An In atom (bonded to 6 O; 3.40 Å from the defect) at an O vacancy (charge 0; the missing O was bonded to 2 In and 1 Ga; nearest metals In at 1.5 Å, In at 1.6 Å, Ga at 2.9 Å, Ga at 3.1 Å and In at 3.4 Å) in amorphous indium gallium zinc oxide with an atomic ratio of In:Ga:Zn = 3:1:2 was studied in HSE06 on r2SCAN geometries (remark: such values missed their lab check, which had only other elements; a learned potential made the glass; it may ionize in a larger cell; includes a lasting rearrangement of the glass), where its ¹¹⁵In NQCC (C_Q) equals 239 MHz.
Within r2SCAN, an In atom (bonded to 6 O; 2.72 Å from the defect) at interstitial H (charge -1; as a hydroxyl; nearest metals In at 2.6 Å, Zn at 2.6 Å, In at 2.7 Å, In at 2.8 Å and Zn at 2.9 Å) in amorphous indium gallium zinc oxide with an atomic ratio of In:Ga:Zn = 10:1:1 (remark: such values missed their lab check, which had only other elements; a learned potential made the glass; it may ionize in a larger cell; metals trap two of the electrons, and in HSE06 such forms are almost never as stable as charge +1) is found to have a ¹¹⁵In NQCC (C_Q) of 179 MHz and an electric field gradient asymmetry parameter of 0.80.
Within LAK on r2SCAN geometries, an In atom (bonded to 5 O and 1 H; to 6 O without the defect; 1.84 Å from the defect) at an O vacancy holding one H (charge -1; as H on metal; the missing O was bonded to 1 In and 2 Ga; nearest metals Zn at 1.7 Å, In at 1.8 Å, In at 2.3 Å, In at 2.4 Å and Ga at 3.5 Å) in amorphous In-Ga-Zn oxide (In:Ga:Zn = 4:1:1) (remark: such values missed their lab check, which had only other elements; a learned potential made the glass; metals trap two of the electrons, and in HSE06 such forms are almost never as stable as charge +1) is found to have a ¹¹⁵In NQCC (C_Q) of -57 MHz.
An In atom (bonded to 6 O at 2.09 to 2.41 Å) in amorphous indium gallium zinc oxide with an atomic ratio of In:Ga:Zn = 1:3:2 (quenched, defect-free, sample ID 3) was studied in r2SCAN (remark: such values missed their lab check, which had only other elements; a learned potential made the glass; the sign means little, as η is near 1), where its ¹¹⁵In NQCC (C_Q) equals -84 MHz and its electric field gradient asymmetry parameter equals 0.99.
Within r2SCAN, an In atom (bonded to 5 O; 2.63 Å from the defect) at an O vacancy (charge +2; the missing O was bonded to 4 In; nearest metals In at 2.4 Å, In at 2.6 Å, In at 2.6 Å, In at 2.7 Å and Ga at 3.8 Å) in amorphous indium gallium zinc oxide with an atomic ratio of In:Ga:Zn = 3:2:1 (remark: such values missed their lab check, which had only other elements; a learned potential made the glass) is found to have a ¹¹⁵In NQCC (C_Q) of -337 MHz and an electric field gradient asymmetry parameter of 0.47.
An In atom (bonded to 5 O; 2.82 Å from the defect) at an O vacancy (charge +2; the missing O was bonded to 3 In and 1 Zn; nearest metals Zn at 1.7 Å, In at 2.6 Å, In at 2.7 Å, In at 2.8 Å and Zn at 3.2 Å) in a-InZnO (In:Zn = 1:3) was studied in r2SCAN (remark: such values missed their lab check, which had only other elements; a learned potential made the glass; includes a lasting rearrangement of the glass), where its ¹¹⁵In NQCC (C_Q) equals 255 MHz and its electric field gradient asymmetry parameter equals 0.54.
An In atom (with a share of the trapped electrons; neighbours O at 2.06, 2.15 and 2.16 Å; nearest metal In at 2.87 Å; 3.64 Å from the defect) at an O vacancy holding one H (charge -1; as H on metal; the missing O was bonded to 2 In and 1 Zn; nearest metals In at 2.0 Å, In at 2.1 Å, Zn at 2.4 Å, Ga at 2.8 Å and Ga at 2.9 Å) in amorphous InGaZnO4 was studied in r2SCAN (remark: such values missed their lab check, which had only other elements; a learned potential made the glass; metals trap two of the electrons, and in HSE06 such forms are almost never as stable as charge +1), where its ¹¹⁵In NQCC (C_Q) equals -286 MHz and its electric field gradient asymmetry parameter equals 0.21.
Within r2SCAN, an In atom (bonded to 7 O; 3.89 Å from the defect) at interstitial H (charge -1; as H on metal; nearest metals Ga at 1.7 Å, In at 2.0 Å, In at 2.7 Å, Ga at 3.0 Å and In at 3.6 Å) in a-InGaO (In:Ga = 1:1) (remark: such values missed their lab check, which had only other elements; a learned potential made the glass; usually not the lowest form at this charge) is found to have a ¹¹⁵In NQCC (C_Q) of -350 MHz and an electric field gradient asymmetry parameter of 0.36.
Within LAK on r2SCAN geometries, an In atom (bonded to 6 O at 2.00 to 2.57 Å) in a-InGaO (In:Ga = 1:5) (quenched, defect-free, sample ID 2) (remark: such values missed their lab check, which had only other elements; a learned potential made the glass) is found to have a ¹¹⁵In NQCC (C_Q) of -427 MHz.
Within LAK on r2SCAN geometries, an In atom (bonded to 6 O; 3.76 Å from the defect) at interstitial H (charge -1; as H on metal; nearest metals In at 1.8 Å, In at 2.0 Å, Ga at 2.8 Å, In at 3.0 Å and Ga at 3.1 Å) in amorphous In-Ga oxide (In:Ga = 3:1) (remark: such values missed their lab check, which had only other elements; a learned potential made the glass; usually not the lowest form at this charge) is found to have a ¹¹⁵In NQCC (C_Q) of 119 MHz.
An In atom (bonded to 5 O; to 6 O without the defect; 2.70 Å from the defect) at an O vacancy holding two H (charge 0; as two H on metals; the missing O was bonded to 4 In; nearest metals In at 2.1 Å, In at 2.4 Å, In at 2.7 Å, In at 2.8 Å and In at 3.5 Å) in amorphous In2O3 was studied in HSE06 on r2SCAN geometries (remark: such values missed their lab check, which had only other elements; a learned potential made the glass; includes a lasting rearrangement of the glass), where its ¹¹⁵In NQCC (C_Q) equals 215 MHz.
Within HSE06 on r2SCAN geometries, an In atom (bonded to 5 O and 1 H; to 6 O without the defect; 1.94 Å from the defect) at interstitial H (charge -1; as H on metal; nearest metals Zn at 1.7 Å, In at 1.9 Å, In at 3.0 Å, In at 3.3 Å and Ga at 3.4 Å) in amorphous indium gallium zinc oxide with an atomic ratio of In:Ga:Zn = 3:1:1 (remark: such values missed their lab check, which had only other elements; a learned potential made the glass; usually not the lowest form at this charge; the sign means little, as η is near 1) is found to have a ¹¹⁵In NQCC (C_Q) of 205 MHz.